First-principles data

ferroelectric Pca2_1 ZrO2(001) film sandwiched between Ru(0001) electrodes under short-circuit conditions, 8 cation planes thick, hcp Ru strained to fit the film, abrupt single-domain model, polarization counted from cubic fluorite, polarized from bottom to top, with one O moved from the film's outermost layer into the electrode at the top interface, one per 80 Å², neutral cell, planes counted from the interface that the polarization points away from by r2SCAN+rVV10 (remark: not checked against measurements; the electrode is strained by up to 5.5%) => g(E_F) for cation layer 7 0.0069 per eV per cation, g(E_F) for cation layer 8 0.13 per eV per cation
a shorted capacitor of wurtzite AlN (0001) between O-ended RuO2(101) electrodes, 8 cation planes thick, rutile RuO2 strained to fit the film, single domain, polarized from bottom to top, with one N moved from the film's outermost layer into the electrode at the bottom interface, one per 50 Å², neutral cell, planes counted from the interface that the polarization points away from by r2SCAN+rVV10 (remark: not checked against measurements; an electrode reconstructed; the vacancy moved or changed its form; the defect may be spread over several sites) => g(E_F) for cation layer 7 0.0015 per eV per cation, g(E_F) for cation layer 8 0.013 per eV per cation
shorted MFM stack of IrAl(110)/o-HfO2(001) (Pca21)/IrAl(110), 8 cation planes thick, CsCl-type IrAl strained to fit the film, abrupt single-domain model, polarization counted from cubic fluorite, polarized from bottom to top, with one O moved from the film's outermost layer into the electrode at the top interface, one per 79 Å², neutral cell, planes counted from the interface that the polarization points away from by r2SCAN+rVV10 (remark: not checked against measurements) => g(E_F) for cation layer 7 0.0038 per eV per cation, g(E_F) for cation layer 8 0.078 per eV per cation
capacitor at V = 0 (film: wurtzite AlN (0001), both electrodes: IrO2 (101) with O termination), 8 cation planes thick, rutile IrO2 strained to fit the film, single domain, polarized from bottom to top, with one N vacancy in the outermost layer at the top interface, one per 50 Å², neutral cell, planes counted from the interface that the polarization points away from by r2SCAN+rVV10 (remark: not checked against measurements; an electrode reconstructed) => g(E_F) for cation layer 7 0.0064 per eV per cation, g(E_F) for cation layer 8 0.017 per eV per cation
short-circuited Pt(001)/BaTiO3(001)/Pt(001) capacitor with a tetragonal P4mm film, 17 cation planes thick, ending in TiO2, fcc Pt strained to fit the film, abrupt single-domain model, with Sn in place of all the outermost cations at its top interface, polarized toward the top interface, planes counted from the interface that the polarization points away from by r2SCAN+rVV10 (remark: not checked against measurements) => g(E_F) for cation layer 7 5.7e-06 per eV per cation, g(E_F) for cation layer 8 6.7e-08 per eV per cation, g(E_F) for cation layer 9 1.5e-06 per eV per cation, g(E_F) for cation layer 10 9.1e-08 per eV per cation, g(E_F) for cation layer 11 1.8e-05 per eV per cation, g(E_F) for cation layer 12 4.6e-06 per eV per cation
a shorted capacitor of polar (Pca21) Hf0.5Zr0.5O2 (001) between Si-ended CoSi2(001) electrodes, 8 cation planes thick, ordered alloy, fluorite-type CoSi2 strained to fit the film, abrupt single-domain model, polarization counted from cubic fluorite, with 1/2 N added for each outermost cation at its top interface, polarized toward the top interface, planes counted from the interface that the polarization points away from by r2SCAN+rVV10 (remark: not checked against measurements; the electrode is strained by up to 5.1%) => g(E_F) for cation layer 7 0.0016 per eV per cation, g(E_F) for cation layer 8 0.027 per eV per cation
short-circuited Ag(001)/PbTiO3(001)/Ag(001) capacitor with a tetragonal P4mm film, 16 cation planes thick, ending in TiO2 below and PbO above, fcc Ag strained to fit the film, abrupt single-domain model, polarized toward the top interface, reached by spontaneous reversal from the opposite polarity, planes counted from the interface that the polarization points away from by r2SCAN+rVV10 (remark: not checked against measurements; the electrode is strained by up to 5.0%) => g(E_F) for cation layer 7 9e-06 per eV per cation, g(E_F) for cation layer 8 1.3e-05 per eV per cation, g(E_F) for cation layer 9 8e-06 per eV per cation, g(E_F) for cation layer 10 0.00011 per eV per cation, g(E_F) for cation layer 11 0.00018 per eV per cation, g(E_F) for cation layer 12 0.0012 per eV per cation
short-circuited metal-insulator-metal stack (metal: Ag(111), insulator: wurtzite Ga0.67Sc0.33N(0001)), 8 cation planes thick, ordered alloy with zigzag chains of the rarer cation, fcc Ag strained to fit the film, abrupt single-domain model, planes counted from the interface that the polarization points away from by r2SCAN+rVV10 (remark: not checked against measurements) => g(E_F) for cation layer 7 0.0090 per eV per cation, g(E_F) for cation layer 8 0.045 per eV per cation
ferroelectric Pca2_1 HfO2(001) film sandwiched between Mo(110) electrodes under short-circuit conditions, 8 cation planes thick, bcc Mo strained to fit the film, abrupt single-domain model, polarization counted from cubic fluorite, with 1 O removed for each outermost cation at its top interface, polarized toward the top interface, planes counted from the interface that the polarization points away from by r2SCAN+rVV10 (remark: not checked against measurements) => g(E_F) for cation layer 7 0.053 per eV per cation, g(E_F) for cation layer 8 0.38 per eV per cation
a shorted capacitor of wurtzite Al0.67Sc0.33N (0001) between Ti-ended TiN(111) electrodes, 8 cation planes thick, ordered alloy with zigzag chains of the rarer cation, rock-salt TiN strained to fit the film, abrupt single-domain model, polarized from bottom to top, with one added H atom in the layer of cation plane 2 from the bottom, one per 55 Å², neutral cell, planes counted from the interface that the polarization points away from by r2SCAN+rVV10 (remark: not checked against measurements; the electrode is strained by up to 5.6%) => g(E_F) for cation layer 7 0.0058 per eV per cation, g(E_F) for cation layer 8 0.020 per eV per cation